{"compound": "the reaction cyclo[CCHCH(O)CHCHCH]* + O* → cyclo[CCCH(O)CHCHCH]* + OH* on Ru(10-15)", "method": "harmonic transition-state theory on rev-vdW-DF2", "remark": "this method missed its lab check on barriers", "log10 of the forward rate coefficient in s⁻¹ per surface site at 200 °C, for unit coverages of the reactants": 1.3, "log10 of the forward rate coefficient in s⁻¹ per surface site at 300 °C, for unit coverages of the reactants": 3.5, "log10 of the forward rate coefficient in s⁻¹ per surface site at 400 °C, for unit coverages of the reactants": 5.0, "log10 of the reverse rate constant in s⁻¹ at 300 °C, per site at unit coverages": 2.3}
{"compound": "the reaction Nb(CH3)3Cl* → Nb(CH3)3* + Cl* on Si-terminated NbSi2(10-12)", "method": "harmonic transition-state theory on optB88-vdW//rev-vdW-DF2", "remark": "the same calculation in rev-vdW-DF2 missed its lab check on barriers; the barrier may be far too high, as the path may not begin at the reactant's lowest pose", "log10 of the forward rate constant in s⁻¹ at 200 °C": 9.1, "log10 of the forward rate constant in s⁻¹ at 300 °C": 9.7, "log10 of the forward rate constant in s⁻¹ at 400 °C": 10.1}
{"compound": "CH3CH(CH)NC(CH3)N* → CH3CH(C)NC(CH3)N* + H* on Co(0001)", "method": "harmonic transition-state theory on optB88-vdW//rev-vdW-DF2", "remark": "the same calculation in rev-vdW-DF2 missed its lab check on barriers", "log10 of the forward rate constant in s⁻¹ at 200 °C": 8.3, "log10 of the forward rate constant in s⁻¹ at 300 °C": 9.2, "log10 of the forward rate constant in s⁻¹ at 400 °C": 9.8, "log10 of the reverse rate constant in s⁻¹ at 300 °C, per site at unit coverages": 6.4}
{"compound": "*Al(CH3)Cl → *AlCl + *CH3 on the Al-terminated (110) facet of Al3Ti", "method": "harmonic transition-state theory on RPBE//rev-vdW-DF2", "log10 of the forward rate constant in s⁻¹ at 200 °C": 7.6, "log10 of the forward rate constant in s⁻¹ at 300 °C": 8.4, "log10 of the forward rate constant in s⁻¹ at 400 °C": 8.9, "log10 of the reverse rate constant in s⁻¹ at 300 °C, per site at unit coverages": 11.2}
{"compound": "dissociation of adsorbed CH3NCCH2 into CH2CNCH2* and H* on Si-terminated CoSi2(111)", "method": "harmonic transition-state theory on r²SCAN+rVV10//rev-vdW-DF2", "remark": "the same calculation in rev-vdW-DF2 missed its lab check on barriers", "log10 of the forward rate constant in s⁻¹ at 200 °C": -3.2, "log10 of the forward rate constant in s⁻¹ at 300 °C": -0.5, "log10 of the forward rate constant in s⁻¹ at 400 °C": 1.4, "log10 of the reverse rate constant in s⁻¹ at 300 °C, per site at unit coverages": 8.4, "base-10 logarithm of the reactive sticking coefficient at 300 °C": 0.0}
{"compound": "Mo(CH2CHCH2)(CO)* → Mo(CH2CHCH2)* + CO* on Mo(110)", "method": "harmonic transition-state theory on r²SCAN+rVV10//rev-vdW-DF2", "remark": "the same calculation in rev-vdW-DF2 missed its lab check on barriers", "log10 of the forward rate constant in s⁻¹ at 200 °C": 2.1, "log10 of the forward rate constant in s⁻¹ at 300 °C": 4.0, "log10 of the forward rate constant in s⁻¹ at 400 °C": 5.5, "log10 of the reverse rate constant in s⁻¹ at 300 °C, per site at unit coverages": 8.4}
{"compound": "reaction AlH(acac)* → AlH* + acac* on Al-terminated RuAl(100)", "system": "acac: acetylacetonate", "method": "harmonic transition-state theory on optB88-vdW//rev-vdW-DF2", "remark": "the same calculation in rev-vdW-DF2 missed its lab check on barriers; an earlier saddle may be higher; the saddle is mainly another motion than the bond's breaking", "log10 of the forward rate constant in s⁻¹ at 200 °C": -2.9, "log10 of the forward rate constant in s⁻¹ at 300 °C": 0.2, "log10 of the forward rate constant in s⁻¹ at 400 °C": 2.3, "log10 of the reverse rate constant in s⁻¹ at 300 °C, per site at unit coverages": 10.4}
{"compound": "elementary step CH2CH2CCCHCHC* + O* → CHCH2CCCHCHC* + OH* on Ir(211)", "method": "harmonic transition-state theory on RPBE//rev-vdW-DF2", "log10 of the forward rate coefficient in s⁻¹ per surface site at 200 °C, for unit coverages of the reactants": -1.6, "log10 of the forward rate coefficient in s⁻¹ per surface site at 300 °C, for unit coverages of the reactants": 1.0, "log10 of the forward rate coefficient in s⁻¹ per surface site at 400 °C, for unit coverages of the reactants": 2.8, "log10 of the reverse rate constant in s⁻¹ at 300 °C, per site at unit coverages": 0.0}
{"compound": "reaction Rh(hfac)* + O* → Rh(CF3C(O)CC(CF3)O)* + OH* on Rh(211)", "system": "hfac: hexafluoroacetylacetonate", "method": "harmonic transition-state theory on r²SCAN+rVV10//rev-vdW-DF2", "remark": "the same calculation in rev-vdW-DF2 missed its lab check on barriers; the slab's lower magnetic state isn't used", "log10 of the forward rate coefficient in s⁻¹ per surface site at 200 °C, for unit coverages of the reactants": -7.5, "log10 of the forward rate coefficient in s⁻¹ per surface site at 300 °C, for unit coverages of the reactants": -3.8, "log10 of the forward rate coefficient in s⁻¹ per surface site at 400 °C, for unit coverages of the reactants": -1.3, "log10 of the reverse rate constant in s⁻¹ at 300 °C, per site at unit coverages": -5.1}
{"compound": "SiH3SiHSiH3(ads) → SiH3SiH(ads) + SiH3(ads) on C49-TiSi2(021) (Si termination, a < c < b)", "method": "harmonic transition-state theory on RPBE//rev-vdW-DF2", "remark": "the saddle has no imaginary mode on a rigid slab", "log10 of the forward rate constant in s⁻¹ at 200 °C": 8.6, "log10 of the forward rate constant in s⁻¹ at 300 °C": 9.3, "log10 of the forward rate constant in s⁻¹ at 400 °C": 9.9, "log10 of the reverse rate constant in s⁻¹ at 300 °C, per site at unit coverages": 7.0}
{"compound": "the reaction Ta(CH3)3Cl2* + SiH3* → Ta(CH3)3Cl* + SiH3Cl* on Si-terminated TaSi2(10-12)", "method": "harmonic transition-state theory on RPBE//rev-vdW-DF2", "remark": "further bonds break past the saddle", "log10 of the forward rate coefficient in s⁻¹ per surface site at 200 °C, for unit coverages of the reactants": 0.0, "log10 of the forward rate coefficient in s⁻¹ per surface site at 300 °C, for unit coverages of the reactants": 2.3, "log10 of the forward rate coefficient in s⁻¹ per surface site at 400 °C, for unit coverages of the reactants": 4.0, "log10 of the reverse rate constant in s⁻¹ at 300 °C, per site at unit coverages": -1.9}
{"compound": "surface dissociation step AlBrI3* + * → AlBrI2* + I* on Al/Sc-terminated Al3Sc(111)", "method": "harmonic transition-state theory on RPBE//rev-vdW-DF2", "log10 of the forward rate constant in s⁻¹ at 200 °C": 9.4, "log10 of the forward rate constant in s⁻¹ at 300 °C": 9.9, "log10 of the forward rate constant in s⁻¹ at 400 °C": 10.3, "log10 of the reverse rate constant in s⁻¹ at 300 °C, per site at unit coverages": 3.2}
{"compound": "elementary step *NiCl → *Ni + *Cl on the Si-terminated (111) surface of NiSi2", "method": "harmonic transition-state theory on RPBE//rev-vdW-DF2", "log10 of the forward rate constant in s⁻¹ at 200 °C": 1.8, "log10 of the forward rate constant in s⁻¹ at 300 °C": 3.7, "log10 of the forward rate constant in s⁻¹ at 400 °C": 5.1, "log10 of the reverse rate constant in s⁻¹ at 300 °C, per site at unit coverages": 1.6}
{"compound": "decomposition of surface-bound CN to surface-bound carbon and nitrogen atoms on aluminum/cobalt-terminated CoAl(110)", "method": "harmonic transition-state theory on r²SCAN+rVV10//rev-vdW-DF2", "remark": "the same calculation in rev-vdW-DF2 missed its lab check on barriers; the slab's lower magnetic state isn't used", "log10 of the forward rate constant in s⁻¹ at 200 °C": -9.2, "log10 of the forward rate constant in s⁻¹ at 300 °C": -5.4, "log10 of the forward rate constant in s⁻¹ at 400 °C": -2.7, "log10 of the reverse rate constant in s⁻¹ at 300 °C, per site at unit coverages": -5.0}
{"compound": "reaction Al(CH3CH(CH2)CH3)2(CH2CHCH2)* → Al(CH3CH(CH2)CH3)2* + CH2CHCH2* on Al/Ni-terminated NiAl(110)", "method": "harmonic transition-state theory on optB88-vdW//rev-vdW-DF2", "remark": "the same calculation in rev-vdW-DF2 missed its lab check on barriers", "log10 of the forward rate constant in s⁻¹ at 200 °C": 11.4, "log10 of the forward rate constant in s⁻¹ at 300 °C": 11.5, "log10 of the forward rate constant in s⁻¹ at 400 °C": 11.7, "log10 of the reverse rate constant in s⁻¹ at 300 °C, per site at unit coverages": 7.2, "base-10 logarithm of the reactive sticking coefficient at 300 °C": 0.0}
{"compound": "reaction Mo(N(CH3)2)3(NH2)* → Mo(N(CH3)2)2(NH2)* + N(CH3)2* on Mo/N-terminated β-Mo2N(001)", "method": "harmonic transition-state theory on rev-vdW-DF2", "remark": "this method missed its lab check on barriers; the barrier may be too low, as DFT didn't follow the whole path", "log10 of the forward rate constant in s⁻¹ at 200 °C": 5.0, "log10 of the forward rate constant in s⁻¹ at 300 °C": 6.2, "log10 of the forward rate constant in s⁻¹ at 400 °C": 7.0, "log10 of the reverse rate constant in s⁻¹ at 300 °C, per site at unit coverages": 3.6}